1. InGaZnO4 (P2/m), Sn on Ga's site next to interstitial O, Ga and Zn ordered in rows, charge 0, spin 1/2, about C1 symmetry, nucleus: In with 6 O at 2.14 to 2.22 Å, 4.04 Å from the atom with the most spin: r2SCAN on HSE06 geometries (remark: this charge is never the stable one; the isotropic part lacks core polarization) isotropic hyperfine coupling constant a_iso for ¹¹⁵In -20.9 MHz, ¹¹⁵In anisotropic HF coupling A_aniso (A∥ = A_iso + 2A_aniso) 1.77 MHz
2. OH-terminated α-cristobalite SiO2(101) (4.9 single silanols/nm²), etch step (*O)2Si(OH)2 + H2O(g) + H2O(g) → (*O)Si(OH)3 + *OH + H2O(g) (H2O breaking the Si-O back bond, with a second H2O as the proton's relay; once the site has reacted with 1 H2O), 1.63 nm² cell: r2SCAN+rVV10 ν_imag of the transition state (lower bound) 245 cm^-1